Calculated properties

a-InGaZnO (In:Ga:Zn = 1:3:2), O atom (bonded to 2 Ga and 2 Zn; 3.79 Å from the defect) at an O vacancy with one H 3.8 Å away (charge -1; as H on metal; the missing O was bonded to 3 Ga; the metals nearest to the vacant site are Ga at 1.4 Å, In at 2.1 Å, Zn at 2.4 Å, Ga at 3.3 Å and Ga at 3.4 Å) by HSE06 on r2SCAN geometries (remark: such values missed their lab check; a learned potential made the glass; metals trap two of the electrons, and in HSE06 such forms are almost never as stable as charge +1) → C_Q (e²qQ/h) of ¹⁷O -2.48 MHz
polar orthorhombic (Pca21) HfO2 with Sc on 12.5% of the cation sites and compensating vacancies on 3.12% of the O sites, (001) film at 0% biaxial strain, one quasi-random Hf28Sc4O62 cell, uniform polarization reversal with the polar and spacer layers swapping roles by LDA (remark: not checked against measurements) → barrier height for polarization switching 61.0 meV per formula unit, E_reversed − E_initial (dopants fixed in place) 32.8 meV per formula unit, Ps along c (ΔP/2) 47.3 μC/cm²